Computed values

formula; symmetry; system; functional; electron affinity (EA) [eV]
InAlSbAs; P3m1; (11-20) surface, d_slab = 8.6 Å; r2SCAN meta-GGA; 3.81
MgBeZn2O4; I-42m; (100) surface, d_slab = 6.6 Å; GGA-PBEsol; 5.70
HgZn3Te4; Cm; (010) surface, 10.9 Å film; r2SCAN meta-GGA; 3.72
Cs2SeCl6; Fm-3m; (110) surface, 14.5 Å film; HSE12s; 3.69